DFT results

| Compound | Case | Functional | Remark | Lower bound of the base-10 logarithm of the relative uptake rate on hydrogen-terminated SiGe versus SiO2 at 400 °C | Lower bound of the base-10 logarithm of the relative uptake rate on hydrogen-terminated SiGe versus SiO2 at 500 °C | Lower bound of the base-10 logarithm of the relative uptake rate on hydrogen-terminated SiGe versus SiO2 at 600 °C | Upper limit of log10 S at 400 °C (S = uptake rate on H-terminated SiGe divided by that on SiO2) | Upper limit of log10 S at 500 °C (S = uptake rate on H-terminated SiGe divided by that on SiO2) | Upper limit of log10 S at 600 °C (S = uptake rate on H-terminated SiGe divided by that on SiO2) |
|---|---|---|---|---|---|---|---|---|---|
| Si0.5Ge0.5(100)-(2×1), with one H on each dimer atom versus amorphous SiO2 with 4.1 OH per nm² | initial uptake of PH3 with no inhibitor, gas-phase precursor at a pressure of 10 Pa | transition-state theory on rev-vdW-DF2//r²SCAN+rVV10 (no better than guessing on published processes) | this method missed its lab check on sticking probabilities; first steps on ideal surfaces, not a film's selectivity; one patch of a glass that a learned potential made; the limits are for a further step that takes 1 s or no time; the slab has a lower form; this approach missed its lab check on selectivity | 2.7 | 1.0 | 0.9 | 7.9 | 6.9 | 6.2 |